We ran HSE06 on a Ni atom occupying a Pd lattice site (Ni_Pd) (5-fold site) in rhombohedral MgPd4Sn2 in R-3m, no. 166 (1/16 substitution) and found that its electronic density of states near the Fermi level (within about 0.4 eV) is 0.383 states/eV per atom.
When a neutral Ag monovacancy (V_Ag) (site 1 of 2) in triclinic Ag2SnAsSe4 in P1, no. 1 (32-site supercell) is calculated with PBEsol, the electronic density of states near the Fermi level (within about 0.4 eV) is 0.393 states/eV per atom.
We ran r2SCAN on a neutral Ge interstitial in GeSi2 in Pm (24-atom cell, Si-rich) (remark: doubtful) and found that its defect formation energy is 4.0 eV.
When a neutral Se monovacancy (V_Se) (site 6 of 6) in rhombohedral Cd7Se6Te in R3m, no. 160 (42-site supercell) is calculated with LDA, the calculated HOMO-LUMO energy gap ΔEHL is 0.028 eV.